{"compound": "trigonal Fe1 Ir2", "space_group": "P-3m1", "method": "r²SCAN", "lattice constant a [Å]": 2.698, "cell parameter along the c axis [Å]": 6.472, "crystal density [g/cc]": 17.92, "average nearest-neighbor distance [Å]": 2.609, "minimum atomic pair distance r_min [Å]": 2.609}
{"compound": "RbK4CuO2Se", "space_group": "P4/mmm", "method": "PBEsol", "lattice constant a [Å]": 5.239, "cell parameter along the c axis [Å]": 9.017}
{"compound": "tetragonal Fe5 Ga1 V4", "space_group": "P4/mmm", "method": "r²SCAN", "remark": "doubtful", "lattice constant a [Å]": 2.958, "cell parameter along the c axis [Å]": 14.40, "crystal density [g/cc]": 7.280, "average nearest-neighbor distance [Å]": 2.517, "minimum atomic pair distance r_min [Å]": 2.474}
{"compound": "tetragonal Ca1 Cu2 Mg2", "space_group": "I4/mmm", "system": "copper-site cobalt, 1 in 10", "method": "r²SCAN", "lattice constant a [Å]": 4.189, "cell parameter along the c axis [Å]": 11.53, "average nearest-neighbor distance at the doped site [Å]": 2.296, "change in average atomic volume [%]": -1.024}
{"compound": "Y2CdGe2", "space_group": "P4/mbm", "method": "PBEsol", "lattice constant a [Å]": 7.213, "cell parameter along the c axis [Å]": 4.154}
{"compound": "tetragonal Ag6 Ga1 Zn1", "space_group": "P4/mmm", "system": "gallium-site germanium, 1 in 4", "method": "r²SCAN", "lattice constant a [Å]": 4.071, "cell parameter along the c axis [Å]": 8.096, "average of the 12 shortest interatomic distances from the doping site [Å]": 2.898, "change in average atomic volume [%]": 0.450}
{"compound": "tetragonal Au1 Br4 Cl2 Cs2 Cu1", "space_group": "I4/mmm", "method": "HSE06", "lattice constant a [Å]": 7.756, "cell parameter along the c axis [Å]": 11.24, "crystal density [g/cc]": 4.503, "average nearest-neighbor distance [Å]": 2.658, "minimum atomic pair distance r_min [Å]": 2.140}
{"compound": "orthorhombic Au1 Bi1 O1 S1", "space_group": "Cmme", "method": "PBEsol", "lattice constant a [Å]": 5.620, "lattice parameter b [Å]": 5.628, "cell parameter along the c axis [Å]": 9.081}
{"compound": "rhombohedral dysprosium oxyfluoride", "method": "PBEsol", "lattice constant a [Å]": 3.786, "cell parameter along the c axis [Å]": 18.90, "crystal density [g/cc]": 8.387, "average nearest-neighbor distance [Å]": 2.304, "minimum atomic pair distance r_min [Å]": 2.242, "lab value": "a = 3.819, c = 19.04 Å (rhombohedral, hexagonal axes); DyOF (phase not stated): density 8.18 g/cm³"}
{"compound": "monoclinic Ge1 Si6 Sn3", "space_group": "Cm", "method": "r²SCAN", "lattice constant a [Å]": 7.104, "lattice parameter b [Å]": 4.101, "cell parameter along the c axis [Å]": 17.00}
{"compound": "HfIrCu4", "space_group": "F-43m", "method": "r²SCAN", "lattice constant a [Å]": 6.792}
{"compound": "SrPd2In", "space_group": "P63/mmc", "method": "r²SCAN", "lattice constant a [Å]": 4.619, "cell parameter along the c axis [Å]": 10.28}
{"compound": "rhombohedral Rh2 Y3", "space_group": "R-3", "method": "r²SCAN", "lattice constant a [Å]": 8.592, "cell parameter along the c axis [Å]": 16.43}
{"compound": "Bi4Sb2SeTe8", "space_group": "P3m1", "method": "r2SCAN+D3(BJ)", "lattice constant a [Å]": 4.330, "cell parameter along the c axis [Å]": 30.91}
{"compound": "tetragonal As4 Be2 Si1 Sn1", "space_group": "I-4", "system": "beryllium-site copper (site 2 of 2), 1 in 10", "method": "r²SCAN", "lattice constant a [Å]": 5.496, "cell parameter along the c axis [Å]": 10.96, "average of the 4 shortest interatomic distances from the doping site [Å]": 2.368, "change in average atomic volume [%]": 0.620}
{"compound": "monoclinic Hg3 S8 Zn5", "space_group": "Pm", "method": "r²SCAN", "lattice constant a [Å]": 6.892, "lattice parameter b [Å]": 3.916, "cell parameter along the c axis [Å]": 12.93}